DFT results

With PBEsol ΔSCF on r²SCAN+rVV10 geometries, we obtain for a Cl atom (in AlCl; bonded to Al) of reacted AlCl (turned into AlClHO (with OH from the slab, on O and Si)) on (101) face of alpha-cristobalite SiO2 carrying 4.9 hydroxyls per square nanometre as single silanols (coverage = 0.61/nm2) (remark: its lab check passed, but had no case like this; other products may be lower) a Cl 2p3/2 BE (vs. E_vac of the adsorbate-free surface, one-point calibration to experiment) of 204.67 eV.